Computed values

1. silicon oxycarbide (amorphous, 9 at% C, 0 at% H, model formula Si$_{42}$C$_{10}$O$_{64}$), reaction Si-C + H2S → Si-SH + H-C of one molecule with one Si-C bond, cleavage of one 1.94 Å bond chosen for a low-lying transition state, between an attacked Si bonded to 3 O and 1 C and a leaving C bonded to 4 Si at 106°, 110° and 114° to the cleaved bond: rev-vdW-DF2 on r2SCAN+rVV10 geometries (remark: not checked against measurements; the glass is a bond-switching model) encounter complex energy relative to the infinitely separated molecule and glass -0.49 eV
2. HfS$_2$ in space group P-3m1 doped to 3.1×10²⁰ cm⁻³ with Br on the S sublattice (1.04% of sites), periodically doped bulk layered solid, neutral dopants, cell held at the pristine r2SCAN+rVV10 size and shape, no spin-orbit interaction: TASK on r2SCAN+rVV10 geometries (remark: not checked against measurements) Fermi energy above the conduction band edge for jellium doping of the pure host to the same electron density 0.074 eV
3. Ge(001)-(2×1), bare except at the reaction site, reaction CH2* → CH* + H* (decomposition of an adsorbed fragment; the group's H moves to a surface Ge atom that is bonded to its site) bridging neighbouring atoms of two dimers in one row (Ge and Ge), cell cross-section 2.56 nm² parallel to the surface: HSE06-D3(BJ)//r2SCAN+rVV10 (remark: r2SCAN+rVV10 missed its lab check on barriers; the surface rearranged as it relaxed) forward activation energy 2.98 eV
4. monoclinic hafnium oxide, lithium-zirconium pair ($\mathrm{Li_{i}}$–$\mathrm{Zr_{Hf}}$), charge +1, atom: Zr with 7 O at 2.06 to 2.25 Å, part of the defect: r²SCAN ground-state Bader charge of Zr 2.67 e
5. clean Rh(111) surface, band of the Mo-Cl stretch of Cl bonded to Mo (one mode per cell) at the reacting site before the step MoO2Cl* → MoO2* + Cl* (earlier: MoO2Cl2 dissociates at its bond to Cl), cell covering 1.0 square nanometres: r2SCAN+rVV10 average length of the stretching bonds 2.263 angstrom, axial component of the bond's Cartesian interatomic force constant 14.2 eV/Å²
6. amorphous 2:3:1 indium-gallium-zinc oxide, O atom (neighbours Ga at 1.86 Å (which has 4 O), In at 2.10 Å (4 O), In at 2.27 Å (6 O); 3.09 Å from the defect) at an O vacancy with one H 3.0 Å away (charge 0; as H on metal; the missing O was bonded to 2 In, 1 Ga and 1 Zn; the metals nearest to the vacant site are In at 1.9 Å, In at 2.0 Å, In at 2.6 Å, In at 2.9 Å and In at 3.4 Å): r²SCAN (remark: not checked against measurements; a learned potential made the glass; the structure isn't a minimum in HSE06; this form is never the stable one in HSE06) oxygen-17 isotropic hyperfine coupling (HFC) -75.0 MHz, smallest-magnitude principal component of the oxygen-17 hyperfine interaction -58.0 MHz, principal ¹⁷O hyperfine coupling constant of intermediate magnitude -58.0 MHz, ¹⁷O HFC tensor principal value of greatest magnitude -109 MHz
7. substitutional Rh replacing one N atom at a depth of 2.1 Å beneath the TiN(100) surface: r2SCAN+rVV10 on rescaled rev-vdW-DF2 geometries (remark: the same calculation in rev-vdW-DF2 missed its lab check on pure metals) substitution energy of Rh for N, Rh from solid Rh, N returned to gaseous NH$_3$ minus 3/2 H$_2$ 6.08 eV, impurity segregation energy, E(this site) − E(same site type 4.3 Å deep) -0.30 eV
8. monoclinic gallium oxide, carbon-carbon pair ($\mathrm{C_{O}}$–$\mathrm{C_{O}}$), charge +1, at a 3-fold site of O, Ci symmetry, atom: one of the defect's two C, with 1 C and 2 Ga as neighbours: r²SCAN on-site force constant along the stiffest axis (all other atoms fixed) 61.9 eV/Å², on-site IFC (intermediate axis, other atoms fixed) 15.7 eV/Å², on-site force constant along the softest direction (all other atoms fixed) 7.20 eV/Å²
9. interstitial Co in a-C:H (36 at.% H), total cell charge 0, mean over cells of the lowest-energy site: r2SCAN+rVV10 on r2SCAN geometries (remark: not checked against measurements; the glass is a bond-switching model; charge or spin leaves the guest in some cells; the glass settled further in some cells) solution energy with respect to elemental bulk Co 1.46 eV, solution energy relative to a free cobalt atom -3.43 eV
10. MoO$_2$Br* on Mo$_3$Si(110) (Si-terminated) with 11.8 O per nm² pre-adsorbed, 1.35 nm² of surface per periodic cell: optB88-vdW//rev-vdW-DF2 (remark: the same calculation in rev-vdW-DF2 missed its lab check on clean surfaces; the surface itself rearranges; the layer rearranges into a higher form than its reference, and a lower one may exist; the layer has a lower arrangement that the search missed) binding energy to the surface (negative if bound) -3.88 eV
11. amorphous Ga-Zn oxide (Ga:Zn = 1:5), O atom (bonded to 4 Zn; 3.16 Å from the defect) at an O vacancy holding two H (charge +2; as one H on metal and a hydroxyl; the missing O was bonded to 4 Zn; nearest metals Zn at 1.9 Å, Zn at 2.0 Å, Zn at 2.4 Å, Zn at 2.7 Å and Zn at 3.5 Å): HSE06 on r2SCAN geometries (remark: such values missed their lab check; a learned potential made the glass) C_Q(¹⁷O) 2.06 MHz
12. tetragonal Al$_2$SbAs (P-4m2), interstitial tantalum atom ($\mathrm{Ta_{i}}$), alloy with an ordered atomic arrangement: DD-RSH-CAM d$_{NN}$(Ta–Al) at q = +2 2.78 angstrom, d$_{NN}$(Ta–Al) at q = +1 2.70 angstrom, d$_{NN}$(Ta–Al) at q = 0 2.69 angstrom
13. oxygen vacancy with incorporated nitrogen near the interface between amorphous HfO$_2$ and the amorphous InGaZn$_4$O$_7$ beneath it, d$_{int}$ = 0.2 Å (in a-HfO$_2$, from interface #1): HISS (remark: one site in one model; shallow levels aren't counted; the passivant doesn't stay bonded at the defect; a nearby site is lower; a lower state of another sort isn't counted; includes a wider rearrangement of the stack; a more oxidized form may be more stable) thermodynamically stable charge state with E$_F$ at the valence band maximum of amorphous InGaZn$_4$O$_7$ 5 e
14. α-cristobalite SiO2(101) with 4.9 single silanols per nm², band of the Si-O stretch of OH bonded to Ru and Si (one mode per cell) at the reacting site after the step O-H* + Ru(EtCp)(dmpd) → O-Ru(EtCp)* + Hdmpd (dmpd = 2,4-dimethylpentadienyl), 1.6 nm² cell: r2SCAN+rVV10 (remark: the product may have lower forms) average length of the stretching bonds 1.660 angstrom, axial component of the bond's Cartesian interatomic force constant 21.0 eV/Å², share of the assigned vibration in the band 66 %
15. orthorhombic dimolybdenum carbide (Pbcn), scandium diffusing by the vacancy mechanism, substituting for Mo, with an Mo vacancy partner, cell setting a < c < b: PBEsol on r2SCAN geometries (remark: not checked against measurements; activation energies built on it missed their lab check) energy barrier for migration parallel to [100] 2.88 eV, upper bound on the migration barrier within the (010) plane 2.93 eV, upper limit on the migration energy for diffusion in all three dimensions 2.93 eV, E$_{saddle}$,max (solute hops) − E$_{min}$ (solute–vacancy pair) 2.49 eV
16. amorphous Ga-Zn oxide (Ga:Zn = 5:1), O atom (bonded to 3 Ga; to 3 Ga and 1 Zn without the defect; 2.86 Å from the defect) at an O vacancy holding one H (charge +1; as H on metal; the missing O was bonded to 3 Ga; nearest metals Ga at 1.8 Å, Ga at 1.8 Å, Ga at 2.0 Å, Zn at 2.9 Å and Ga at 3.0 Å): r²SCAN (remark: not checked against measurements; a learned potential made the glass; without the cell's charged background, about 0.2 eV higher per unit of positive charge; with the core hole its sign may differ) initial-state O 1s core-level binding energy shift relative to the O average in the defect-free film 0.71 eV, change in the atom's initial-state O 1s binding energy on introducing the defect -0.02 eV